Computed values

According to r2SCAN+rVV10, Na$_{2}$PuZr$_{2}$Te$_{6}$ (space group C2/m) has an EFG V$_{zz}$ (Na) of 0.10 ×10²¹ V/m², a (V$_{xx}$ − V$_{yy}$)/V$_{zz}$ at the Na site of 0.73, a Na quadrupolar coupling magnitude of 0.256 MHz, a max. NQR freq. (Na) of 0.139 MHz, an EFG V$_{zz}$ (Zr) of -2.52 ×10²¹ V/m² and a (V$_{xx}$ − V$_{yy}$)/V$_{zz}$ at the Zr site of 0.25.
At the r2SCAN+rVV10 level, KZnAuTe$_{2}$ (space group Cmme) shows a NN Au–Te separation of 2.60 Å, a NN Zn–Te separation of 2.68 Å and a NN K–Te separation of 3.68 Å.
At the r2SCAN+U level, LaCrO4 (space group #141) shows a site-averaged Cr spin moment (incl. induced contributions) of 1 Bohr magnetons.
According to DFT-r2SCAN, Ti$_{3}$Fe$_{5}$ (space group P4/mmm) has a formation energy per atom of -0.14 eV atom⁻¹.